{"formula": "reaction Rh(acac)(CO)2* → Rh(acac)(CO)* + CO* on Rh(111) precovered with 10.2 Si per nm²", "case": "1.57 nm² cell, acac: acetylacetonate", "xc": "optB88-vdW//rev-vdW-DF2", "remark": "the same calculation in rev-vdW-DF2 missed its lab check on clean surfaces' barriers; it binds differently on the clean surface", "change in apparent activation energy relative to the clean surface, both measured from the gas phase [eV]": 0.79}
{"formula": "the reaction Mo((CH3)3CN)2(N(CH3)2)2* → Mo(CH3C(CH2)(CH3)N)((CH3)3CN)(N(CH3)2)2* + H* on Mo(110) precovered with 24.0 B per nm²", "case": "1.75 nm² cell", "xc": "optB88-vdW//rev-vdW-DF2", "remark": "the same calculation in rev-vdW-DF2 missed its lab check on clean surfaces' barriers; the search may have missed a lower arrangement of the layer; it binds differently on the clean surface", "change in apparent activation energy relative to the clean surface, both measured from the gas phase [eV]": 1.34}
{"formula": "reaction Ru(C6H6)(chd)* + O* → Ru(cyclo[CCHCHCHCHCH])(chd)* + OH* on Ru(0001) precovered with 5.0 O per nm²", "case": "1.59 nm² cell, chd: 1,3-cyclohexadiene", "xc": "optB88-vdW//rev-vdW-DF2", "remark": "the same calculation in rev-vdW-DF2 missed its lab check on clean surfaces' barriers; the barrier may be too high, as the path starts above the reactants' lowest state; a lower path, on which other bonds change too, may exist; the clean surface's cell may differ in width", "change in apparent activation energy relative to the clean surface, both measured from the gas phase [eV]": 0.83}